| compound | symmetry | system | method | remark | result |
|---|---|---|---|---|---|
| monoclinic hafnium oxide | - | Al_Hf-Cu_i, charge -1, spin 1/2, about C1 symmetry, nucleus: Hf with 7 O at 2.07 to 2.26 Å and 1 Cu at 2.71 Å, 2.71 Å from the atom with the most spin | HSE06 | this charge is never the stable one | net unpaired spin inside the atomic Voronoi polyhedron 0.119 electrons; s-orbital spin population in the atom's PAW sphere 0.001 electrons; p-orbital spin population in the atom's PAW sphere 0.002 electrons; atomic d spin population ρd (PAW sphere) 0.099 electrons |
| aqueous conversion of [Ce(C2H5NO2)2(OH)2(H2O)4]²⁺ (dodecahedral, singlet, ligand bound by 2 carboxyl O, protonated at amine N ×2) to [CeO(C2H5NO2)2(H2O)3]²⁺ (octahedral, singlet, ligand bound by 2 carboxyl O, protonated at amine N ×2) | - | balanced by liquid water; ligand, in any protonation state: glycinate | ωB97M-V/SMD//B3LYP-D4 with no outer waters | not checked against measurements | standard Gibbs free energy change at 25 °C 5.1 kJ/mol |
| Al(C2H5)3* → Al(C2H5)2* + C2H5* on acac-precovered (2.5 nm⁻²) Al/Sc-terminated Al3Sc(111) | - | 2.03 nm² cell, acac: acetylacetonate | harmonic transition-state theory on RPBE//rev-vdW-DF2 | the layer rearranges into a higher form than its reference, and a lower one may exist; any barrier to entering the layer is left out; may be too fast, as any rise to the separated fragments isn't counted | log10 γ (reaction probability per gas-phase collision with the surface, no blocking by the layer, 300 °C) -25.6 |
| trinickel aluminide (Ni3Al) | Pm-3m | S_i, most favorable position, S 6-fold coordinated by Ni | r2SCAN | run without spin, though r2SCAN would give the crystal moments; rough, from a coarse k-mesh | defect relaxation volume 19.9 Å3 |
| the reaction SiCH3* + H* → CH4* + Si* on Co/Si-terminated CoSi2(110) | - | - | optB88-vdW//rev-vdW-DF2 | the same calculation in rev-vdW-DF2 missed its lab check | activation barrier from reactants adsorbed at infinite separation 2.20 eV |
| SiF2I2 + HI → SiFI3 + HF (gas-phase protonolysis) | - | - | transition-state theory with Eckart tunneling on PBE0-D3(BJ)//ωB97X-D3(BJ) | the same calculation in ωB97M-V missed its lab check on rates | log10 of the bimolecular rate constant in cm³/(molecule·s) at 100 °C (high-pressure limit) -36.0; log10 of the bimolecular rate constant in cm³/(molecule·s) at 200 °C (high-pressure limit) -31.3; log10 of the bimolecular rate constant in cm³/(molecule·s) at 300 °C (high-pressure limit) -28.3; log10 of the bimolecular rate constant in cm³/(molecule·s) at 400 °C (high-pressure limit) -26.1 |
| HCOOH* → HCOO* + H* on Mo(110) precovered with 2.7 N(CH3)2/nm² | - | in-plane cell area 1.12 nm² | r2SCAN+rVV10//rev-vdW-DF2 | the same calculation in rev-vdW-DF2 missed its lab check on clean surfaces' barriers; any barrier to entering the layer is left out | transition-state energy relative to the gas-phase reactant -1.46 eV |
| amorphous InGaZnO4 of low density (4.75 g/cm³) | - | O atom (bonded to 1 In, 1 Ga and 1 Zn; 3.23 Å from the defect) at an O vacancy holding one H (charge +1; as H on metal; the missing O was bonded to 2 In and 1 Ga; nearest metals Ga at 1.7 Å, In at 2.2 Å, In at 2.3 Å, Ga at 3.0 Å and Zn at 3.1 Å) | LAK on r2SCAN geometries | such values missed their lab check; a learned potential made the glass | ¹⁷O quadrupole coupling C_Q (eQV_zz/h) 3.48 MHz |